hybrid DFT (HSE06) predicts that CdZnGeSe4 (I-4) (-1.5% biaxial strain in the (001) plane) has a calculated band gap of 1.90 eV.